Calculations on the reaction Ir(acac)(CO)2* + O* → Ir(CH3C(O)CC(CH3)O)(CO)2* + OH* on Ir(111) (acac: acetylacetonate) with harmonic transition-state theory on RPBE//rev-vdW-DF2 yield a log10 k_fwd (s⁻¹ per site, unit coverages) at 200 °C of -8.9, a log10 k_fwd (s⁻¹ per site, unit coverages) at 300 °C of -5.3, a log10 k_fwd (s⁻¹ per site, unit coverages) at 400 °C of -2.7 and a log10 of the reverse rate constant in s⁻¹ at 300 °C, per site at unit coverages of -0.3.
With harmonic transition-state theory on rev-vdW-DF2, we obtain for the reaction Ru(Me-amd)* → Ru* + Me-amd* on Ru(10-15) (Me-amd: N,N'-dimethylacetamidinate) (remark: this method missed its lab check on barriers; no saddle was found on the path) a 200 °C forward rate constant, log10(k/s⁻¹) of 11.0, a 300 °C forward rate constant, log10(k/s⁻¹) of 11.6, a 400 °C forward rate constant, log10(k/s⁻¹) of 12.0 and a log10 of the reverse rate constant in s⁻¹ at 300 °C, per site at unit coverages of 9.9.